Simulation summary

An ordered monolayer of the carboxylic acid C9H18O2 (R-COOH → RCOO* + ½ H2, R = octyl) on pristine (111) facet of Cu (surface density 5.21 molecules per nm², 2 in each cell) was studied in rev-vdW-DF2 (remark: this kind of calculation missed its lab check), where its monolayer thickness (top atom of the uncoated surface to top atom of the molecules, excluding H) equals 11.9 Å. An ordered monolayer of the sulfonic acid C6H6O3S (R-SO3H → RSO3* + ½ H2, R = phenyl) on pristine (110) facet of W (surface density 3.54 molecules per nm², 1 in each cell) was studied in rev-vdW-DF2 (remark: this kind of calculation missed its lab check), where its monolayer thickness (top atom of the uncoated surface to top atom of the molecules, excluding H) equals 7.2 Å.